First-principles data

RuPt₂Ni₂Al₅ (No. 99)
functional: HSE12s
mean density of states in a window of roughly ±0.4 eV centred on E_F: 0.267 states/eV per atom

RhPd2Cu5 (I4/mmm), neutral Pd vacancy, 32-atom cell, from the pure elements
functional: DFT (PBEsol)
defect formation energy: 1.51 eV

hexagonal MnCoGe, substitutional palladium impurity at the cobalt site (PdCo), sublattice concentration 1/12
functional: GAM
mean density of states in a window of roughly ±0.4 eV centred on E_F: 0.653 states/eV per atom
spin polarization near the Fermi level: -36.22 %
net spin magnetic moment per cell: 51.22 μB
highest spin magnetic moment among all atomic sites: 3.552 μB

CuInSeS (No. 1)
functional: vdW-DF2
volume per atom: 25.9 Å³/atom

(100) UFe₂Si₂ surface (No. 139), slab thickness = 3.9 Å
functional: DFT (PBEsol)
distance between the top and bottom atomic planes of the slab: 3.116 Å

NbAu₂ (No. 191)
functional: rev-vdW-DF2
remark: doubtful: it includes the strain energy of another functional's geometry
ΔH_f: -0.22 eV atom⁻¹

Zr6RuSn2 (P-62m)
functional: SOGGA
mean density of states in a window of roughly ±0.4 eV centred on E_F: 1.015 states/eV per atom

L21 NbCo₂Al, substitutional antimony impurity at the niobium site (SbNb), sublattice concentration 1/8
functional: r2SCAN meta-GGA
mean density of states in a window of roughly ±0.4 eV centred on E_F: 0.239 states/eV per atom
spin polarization near the Fermi level: 95.37 %
net spin magnetic moment per cell: 16 μB
highest spin magnetic moment among all atomic sites: 1.253 μB